* AlN, Al-site Ge next to a vacant N site, net spin 0 μB at charge +2 and 1 μB at charge +1: DFT (r2SCAN) (remark: from an extrapolated curve; such barriers missed their lab check, and real ones can be far lower) classical thermal barrier for electron capture from the 1D configuration-coordinate model, starting charge state +2 0.70 eV
* 4H-SiC, Si-site As next to Si-site Sc, on the hexagonal site of Si and the quasi-cubic site of Si, net spin 1 μB at charge +1 and 0 μB at charge 0: DFT (r2SCAN) (remark: one charge would lose its carrier to a band; such barriers missed their lab check, and real ones can be far lower) classical thermal barrier for hole capture from the 1D configuration-coordinate model, starting charge state 0 0.08 eV, E$_b$ (Marcus), hole capture, q = 0 0.08 eV
* HfZrO$_4$ in Pc, O-site C next to H in an interstitial position, on the O site with 1 Hf + 2 Zr neighbours at a mean 2.11 Å, net spin 0 μB at charge +3 and 1 μB at charge +2, in a metastable form at charge +2: DD-r²SCAN (remark: it has rearranged away from the named sites; one charge is never the lowest (negative U); the carrier changes its orbital on the way; from an extrapolated curve; such barriers missed their lab check, and real ones can be far lower) classical thermal barrier for electron capture from the 1D configuration-coordinate model, starting charge state +3 0.00 eV
* baddeleyite-type HfO$_2$, O-site N next to O-site N, on the O site with 4 Hf neighbours at a mean 2.20 Å and the O site with 4 Hf neighbours at a mean 2.20 Å, net spin 0 μB at charge 0 and 1 μB at charge -1, in a metastable form at charge 0: HISS (remark: one charge is never the lowest (negative U); a lower electronic state was found; the carrier changes its orbital on the way; from an extrapolated curve; such barriers missed their lab check, and real ones can be far lower) classical thermal barrier for electron capture from the 1D configuration-coordinate model, starting charge state 0 0.02 eV
* alpha-Al$_2$O$_3$ in R$\bar{3}$c, O-site Te, net spin 0 μB at charge +4 and 1 μB at charge +3: DFT (r2SCAN) (remark: it has rearranged away from the named sites; one charge is never the lowest (negative U); an unsure charge correction; from an extrapolated curve; such barriers missed their lab check, and real ones can be far lower) classical thermal barrier for electron capture from the 1D configuration-coordinate model, starting charge state +4 1.61 eV
* bixbyite In$_2$O$_3$ in Ia$\bar{3}$, O-site Se, net spin 0 μB at charge +2 and 1 μB at charge +1: hybrid DFT (HSE06) (remark: one charge is never the lowest (negative U); from an extrapolated curve; such barriers missed their lab check, and real ones can be far lower) classical thermal barrier for electron capture from the 1D configuration-coordinate model, starting charge state +2 0.19 eV, Marcus activation energy for electron capture by the defect in charge state +2 0.17 eV
* GaN, Ga-site Al next to a vacant Ga site, net spin 3 μB at charge 0 and 2 μB at charge -1: HISS (remark: the spin is unsure; from an extrapolated curve; such barriers missed their lab check, and real ones can be far lower) classical thermal barrier for electron capture from the 1D configuration-coordinate model, starting charge state 0 0.82 eV, classical thermal barrier for hole capture from the 1D configuration-coordinate model, starting charge state -1 0.54 eV
* monoclinic ZrO2 in P21/c, As on Zr's site, net spin 1 μB at charge 0 and 0 μB at charge -1: hybrid DFT (HSE06) (remark: one charge is never the lowest (negative U); such barriers missed their lab check, and real ones can be far lower) classical thermal barrier for electron capture from the 1D configuration-coordinate model, starting charge state 0 0.85 eV, Marcus activation energy for electron capture by the defect in charge state 0 1.17 eV
* beta-Si$_3$N$_4$, Si-site C next to a vacant N site, on the N site with 3 Si neighbours at a mean 1.74 Å, net spin 1 μB at charge -2 and 0 μB at charge -3, in a metastable form at charge -2: DD-r²SCAN (remark: it has rearranged away from the named sites; the same atoms are lower as another defect; such barriers missed their lab check, and real ones can be far lower) classical thermal barrier for electron capture from the 1D configuration-coordinate model, starting charge state -2 1.27 eV, Marcus activation energy for electron capture by the defect in charge state -2 0.34 eV, E$_b$ (Marcus), hole capture, q = -3 2.03 eV
* β-Ga2O3 in C2/m, Zr on Ga's site next to a vacancy of Ga, on the Ga site with 4 O neighbours at a mean 1.84 Å and the Ga site with 4 O neighbours at a mean 1.84 Å, net spin 1 μB at charge -1 and 0 μB at charge -2, in a metastable form at charge -1: HISS (remark: it has rearranged away from the named sites; one charge is never the lowest (negative U); such barriers missed their lab check, and real ones can be far lower) classical thermal barrier for electron capture from the 1D configuration-coordinate model, starting charge state -1 0.50 eV, Marcus activation energy for electron capture by the defect in charge state -1 0.54 eV
* rutile TiO$_2$ in P4$_2$/mnm, Ti-site Mn, net spin 4 μB at charge -1 and 5 μB at charge -2: HISS (remark: depends on the cell's size; such barriers missed their lab check, and real ones can be far lower) classical thermal barrier for electron capture from the 1D configuration-coordinate model, starting charge state -1 0.00 eV, Marcus activation energy for electron capture by the defect in charge state -1 0.00 eV
* Si, Ru in an interstitial position, net spin 1 μB at charge +1 and 2 μB at charge 0: DFT (r2SCAN) (remark: one charge would lose its carrier to a band; such barriers missed their lab check, and real ones can be far lower) classical thermal barrier for hole capture from the 1D configuration-coordinate model, starting charge state 0 0.06 eV, E$_b$ (Marcus), hole capture, q = 0 0.06 eV
* diamond (C), substitutional Pt dopant, net spin 3 μB at charge -1 and 2 μB at charge -2: HISS (remark: from an extrapolated curve; such barriers missed their lab check, and real ones can be far lower) classical thermal barrier for electron capture from the 1D configuration-coordinate model, starting charge state -1 0.00 eV